interstitial N at the Σ3 (111)[1-10] symmetric tilt grain boundary in bcc Mo, one N atom per 0.17 nm² of boundary, pulled along its normal at 0 K with the lateral lattice held, 30-site bicrystal 4.5 Å across at its narrowest with boundaries 14 Å apart
functional: DFT-r2SCAN
remark: not checked against measurements
last normal stress before it first gives way: 29.0 GPa

Σ = 3 (111) symmetric tilt boundary about [11̄0] in bcc tungsten decorated with interstitial carbon, uniaxial tensile strain along the GB normal at 0 K with fixed transverse dimensions, one carbon atom per 0.17 nm² of GB, bicrystal of 30 sites, 4.5 Å wide at its narrowest, 14 Å between GBs
functional: RPBE
remark: not checked against measurements
last normal stress before it first gives way: 32.8 GPa